{"formula": "antiparallel bilayer of boron phosphide on MoS2 with its upper layer shifted 1/6 of the cell's long diagonal from AbA Ac stacking", "case": "sites lettered from the bottom, anions in capitals, strained to a common lattice, AbA Ba is at 1/3", "xc": "r2SCAN+rVV10", "remark": "not checked against measurements", "energy relative to AbA Ba stacking [meV per unit cell]": 11.72, "interlayer spacing between the facing atomic planes [Å]": 3.629, "electrostatic potential step (vacuum above minus below) [mV]": 137.5}